Simulation summary

BaSr7Cu4(NO4)(AsO4)7 in Pm was studied in r2SCAN+U, where its crystallographic density Dx equals 4.29 g/cc and its decomposition energy ΔEd (compound minus competing phases) equals 49 meV per atom.
Within DFT (r2SCAN), TbNiRhAs2 in P4/nmm is found to have a ΔHf of -0.95 eV atom⁻¹.
Within DFT (r2SCAN), Aurivillius-phase Bi2W2O9 in Pbcn is found to have a crystallographic density Dx of 8.73 g/cc, a decomposition energy ΔEd (compound minus competing phases) of -4 meV per atom and a cohesive energy per atom of 5.54 eV atom⁻¹.
Within DFT (r2SCAN), a Hf5Sb4(10-11) slab in P63/mcm is found to have a surface energy σ of 0.95 J m-2.